Calculated properties

tetragonal Mo$_{3}$Gd$_{2}$O$_{12}$
functional: r2SCAN
zz component of the Gd electric-field-gradient tensor in its principal axis system: -10.5 ×10²¹ V/m²
EFG asymmetry (Gd): 0.02
magnitude of C$_{Q}$(Gd): 321 MHz
maximum gadolinium nuclear quadrupole resonance (NQR) frequency: 161 MHz

Sr6FeN5 [P63/mcm]
functional: r2SCAN
zz component of the Sr electric-field-gradient tensor in its principal axis system: 9.10 ×10²¹ V/m²
EFG asymmetry (Sr): 0.24
magnitude of C$_{Q}$(Sr): 67.1 MHz
maximum strontium nuclear quadrupole resonance (NQR) frequency: 11.1 MHz
zz component of the Fe electric-field-gradient tensor in its principal axis system: -6.28 ×10²¹ V/m²
EFG asymmetry (Fe): 0.28

orthorhombic calcium aluminum arsenide Ca$_{3}$AlAs$_{3}$ [Cmce]
functional: r²SCAN+rVV10
zz component of the Al electric-field-gradient tensor in its principal axis system: -0.87 ×10²¹ V/m²
EFG asymmetry (Al): 0.47
magnitude of C$_{Q}$(Al): 3.10 MHz
maximum aluminum nuclear quadrupole resonance (NQR) frequency: 0.893 MHz

rhombohedral Pb$_{3}$Sb$_{2}$Te$_{2}$S$_{4}$ [R$\bar{3}$m]
functional: r²SCAN+rVV10
zz component of the Sb electric-field-gradient tensor in its principal axis system: -1.94 ×10²¹ V/m²
EFG asymmetry (Sb): 0.00
magnitude of C$_{Q}$(Sb): 25.5 MHz
maximum antimony nuclear quadrupole resonance (NQR) frequency: 7.65 MHz
zz component of the Te electric-field-gradient tensor in its principal axis system: -2.67 ×10²¹ V/m²
EFG asymmetry (Te): 0.00